DFT results

Compound; Symmetry; Case; Method; Result; measured
FeInF6; R-3; temp. 300 K; r2SCAN+U; "phonon frequency below which 50% of the heat is carried for a grain size of 100 nm 65 1/cm; phonon frequency below which 90% of the heat is carried for a grain size of 100 nm 251 1/cm"; -
chalcopyrite ZnGeP2; I-42d; at 300 K; DFT-r2SCAN; "phonon thermal conductivity (κph) 42 W m-1 K-1; kL (no isotope scattering) 45 W m-1 K-1; κL at 100 nm grain size 11 W m-1 K-1; phononic thermal diffusivity 23 mm²/s; volumetric heat capacity at constant volume 1.82 MJ/(m³ K); heat-capacity-weighted mean anharmonic linewidth relative to frequency (%) 0.72"; thermal conductivity 36 W/(m K) (chalcopyrite, single crystal)
YAsO3; R3m; -; DFT-r2SCAN; "maximum phonon frequency 776 1/cm; frequency of the uppermost LO branch as q → 0 750 1/cm; phonon band centre 333 1/cm; Debye temperature θD from the average phonon frequency 639 K; max. phononic bandgap width 70 1/cm; ZPE 61.9 meV atom⁻¹"; -
ThNBr; P4/nmm; free carriers (electrons); r2SCAN+SOC; "Seebeck coefficient at 300 K and a carrier concentration of 1e+18 cm⁻³ -451 uV/K; Seebeck coefficient at 300 K and a carrier concentration of 1e+19 cm⁻³ -257 uV/K; Seebeck coefficient at 300 K and a carrier concentration of 1e+20 cm⁻³ -96 uV/K; Seebeck coefficient at 300 K and a carrier concentration of 1e+21 cm⁻³ -21 uV/K"; -